According to PBEsol, Cd2 Mn1 [P4/mmm] (remark: not the ground state) has a lowest q = 0 optical phonon frequency ν_opt (minus sign if imaginary) of 52.15 1/cm.
According to rVV10, HfZr2SnTe8 [P2/m] has a lowest q = 0 optical phonon frequency ν_opt (minus sign if imaginary) of 19.65 1/cm.
According to MACE-MPA-0 (machine-learned potential), Ca2CdPt4Ge3 [P-4m2] has a lowest q = 0 optical phonon frequency ν_opt (minus sign if imaginary) of 34.57 1/cm.
According to rVV10, C8H2Cl4O4 [C2/m] has a lowest q = 0 optical phonon frequency ν_opt (minus sign if imaginary) of 42.50 1/cm.
According to PBEsol, As1 Ba2 Br1 [R3̄m] has a lowest q = 0 optical phonon frequency ν_opt (minus sign if imaginary) of 66.15 1/cm.
At the PBEsol level, Ru1 Ti4 [R3̄m] shows a lowest q = 0 optical phonon frequency ν_opt (minus sign if imaginary) of 164.1 1/cm, a spectral reflectance at 589 nm of 58.25 %, an optical constant n at 589 nm of 3.992, an Im(ñ) at 589 nm of 3.651, an optical constant n at 193 nm of 0.847 and an Im(ñ) at 193 nm of 2.368.
At the PBEsol level, Ba1 Cl1 P1 Sr1 [R3m] shows a lowest q = 0 optical phonon frequency ν_opt (minus sign if imaginary) of 86.60 1/cm.
According to PET-OMAD-S (machine-learned potential), Al1 Bi1 H1 Rb1 [R3m] has a lowest q = 0 optical phonon frequency ν_opt (minus sign if imaginary) of 59.31 1/cm.
According to r2SCAN, As4 Si3 [P4̄3m] (-4.5% strain along the [111] axis, no transverse cell relaxation) has a lowest q = 0 optical phonon frequency ν_opt (minus sign if imaginary) of 99.38 1/cm.
According to HSE06+D3(BJ), C₃H₆Cl₆Si₃ [P1̄] (2 GPa) has a lowest q = 0 optical phonon frequency ν_opt (minus sign if imaginary) of 55.86 1/cm.
At the CHGNet 0.3.0 (machine-learned potential) level, Ba3 Fe1 O6 Sb2 [P3̄m1] shows a lowest q = 0 optical phonon frequency ν_opt (minus sign if imaginary) of -33.10 1/cm.
At the PBEsol level, ordered Ba₀.₅Sr₀.₅O₂ [C2/m] shows a lowest q = 0 optical phonon frequency ν_opt (minus sign if imaginary) of 53.94 1/cm, an orientationally averaged electronic relative permittivity εr,∞ of 3.610, an optical absorption threshold at 10 per micron of 4.062 eV, a spectral reflectance at 589 nm of 11.45 %, an optical constant n at 589 nm of 2.023 and an Im(ñ) at 589 nm of 0.000.